{"compound": "Al2CoMn(110) slab", "space_group": "P4/mmm", "system": "terminated by 2 Al, with MnCo beneath", "method": "r2SCAN", "E_vac − EF [eV]": 3.57}
{"compound": "A15 InNb3(110) slab", "system": "In-terminated, with Nb beneath", "method": "r2SCAN", "E_vac − EF [eV]": 4.53}
{"compound": "Zr4Sc5N10(001) slab", "space_group": "C2/m", "system": "ScN-terminated, with ScN and ScN beneath", "method": "r2SCAN", "E_vac − EF [eV]": 2.61}
{"compound": "Ba2GaSn3", "space_group": "Cm", "system": "(20-1) surface, ending in Ga over Ba", "method": "r2SCAN", "E_vac − EF [eV]": 3.32}
{"compound": "Bi8Se9(0001) slab", "space_group": "R-3m", "system": "Se-terminated, with Bi, Se, Bi, Se, Se, Bi, Se, Bi, Se and Bi beneath", "method": "r²SCAN+rVV10", "E_vac − EF [eV]": 5.02}
{"compound": "Ag3RuSc2(100) slab", "space_group": "P4/mmm", "system": "terminated by a half-occupied layer of RuAg2, with Sc2Ag beneath", "method": "r2SCAN", "E_vac − EF [eV]": 3.80}
{"compound": "Rh3YO6(001) slab", "space_group": "Cmmm", "system": "YRhO4-terminated, with Rh2O2 beneath", "method": "r2SCAN", "E_vac − EF [eV]": 3.67}
{"compound": "PdScY(001) slab", "space_group": "Pnma", "system": "Y-terminated, with Pd beneath", "method": "r2SCAN", "E_vac − EF [eV]": 2.79}
{"compound": "Ir3CaSi7(10-11) slab", "space_group": "R-3c", "system": "Si-terminated, with Si and IrSi beneath", "method": "r2SCAN", "E_vac − EF [eV]": 4.56}
{"compound": "MoBiO4(100) slab", "space_group": "Cmcm", "system": "MoBiO4-terminated, with MoBiO4 beneath", "method": "r2SCAN", "E_vac − EF [eV]": 3.91}
{"compound": "BaZn2Sn2", "space_group": "P4/nmm", "system": "(112) surface, ending in ZnSn over Ba2Zn2Sn2", "method": "r2SCAN", "E_vac − EF [eV]": 3.69}
{"compound": "AuNi3Si6(10-11) slab", "space_group": "R-3m", "system": "Ni-terminated, with Si, Si, Ni and Si beneath", "method": "r2SCAN", "E_vac − EF [eV]": 4.53}
{"compound": "Al7Ag2Sr3(01-12) slab", "space_group": "R-3m", "system": "AgAl2-terminated, with Sr beneath", "method": "r2SCAN", "E_vac − EF [eV]": 3.21}
{"compound": "AlLa(001) slab", "space_group": "Cmcm", "system": "Al-terminated, with La2Al beneath", "method": "r2SCAN", "E_vac − EF [eV]": 3.80}
{"compound": "ordered YMg0.25Zn0.75(001) slab", "space_group": "Pmmm", "system": "YMg-terminated, with Zn beneath", "method": "r2SCAN", "E_vac − EF [eV]": 4.00}
{"compound": "Ba3SiO(011) slab", "space_group": "Imma", "system": "terminated by a half-occupied layer of Ba, with O beneath", "method": "r²SCAN+rVV10", "E_vac − EF [eV]": 2.18}